Calculated properties

* CH3 adsorbed on Rh(111) precovered with 6.0 Cl per nm², 1.01 nm² cell: rev-vdW-DF2 d_min(C–Rh), adsorbate C to surface Rh 2.09 Å, adsorbate C–H bond length 1.10 Å